First-principles data

## H loss from adsorbed HCOOH to give HCOO* and H* on Ru(10-15) after preadsorption of 1.8 C5H5 per nm², 1.69 nm² cell
harmonic transition-state theory on rev-vdW-DF2 results
remark: this method missed its lab check on clean surfaces' barriers; any barrier to entering the layer is left out
log10 of the reactive sticking probability at 300 °C, assuming no blocking by the layer: 0.0

## the reaction CH3CH2OH* → CH3CHOH* + H* on Mo(110) precovered with 1.7 C6H6 per nm², 1.75 nm² cell
harmonic transition-state theory on optB88-vdW//rev-vdW-DF2 results
remark: the same calculation in rev-vdW-DF2 missed its lab check on clean surfaces' barriers; any barrier to entering the layer is left out
log10 of the reactive sticking probability at 300 °C, assuming no blocking by the layer: -2.2

## reaction HCl* → Cl* + H* on Si-terminated IrSi(011) (axes b < a < c) precovered with 5.1 OH per nm², 1.57 nm² cell
harmonic transition-state theory on rev-vdW-DF2 results
remark: this method missed its lab check on clean surfaces' barriers; any barrier to entering the layer is left out
log10 of the reactive sticking probability at 300 °C, assuming no blocking by the layer: -0.2

## H2O2* decomposition to OOH* and H* on the (111) face of rhodium carrying 1.9 acetylacetonate groups per square nanometer, 1.57 nm² cell, acac: acetylacetonate
harmonic transition-state theory on optB88-vdW//rev-vdW-DF2 results
remark: the same calculation in rev-vdW-DF2 missed its lab check on clean surfaces' barriers; any barrier to entering the layer is left out; only an estimate, as no saddle converged; may be too fast, as any rise to the separated fragments isn't counted; a reactant or product has no intact minimum; further bonds break past the saddle
log10 of the reactive sticking probability at 300 °C, assuming no blocking by the layer: -0.2